Calculations on Sc4Co2RuSn (No. 166) with r²SCAN yield a logarithmic volume derivative of the magnetic moment of 1.01 and a bulk modulus under hydrostatic loading of 99.6 GPa.